DFT results

- Ta₃Ni₄ (I4/mmm), +1.6% (110) biaxial strain, out-of-plane dimension fixed: SevenNet-l3i5 (machine-learned potential) energy relative to the unstrained cell 9.265 meV/atom, mean in-plane stress, positive in tension 6.606 GPa
- CaCuO₂ (Cmmm), (010) plane strained biaxially by +1.5%: HSE06 energy relative to the unstrained cell 4.612 meV/atom, mean in-plane stress, positive in tension 4.125 GPa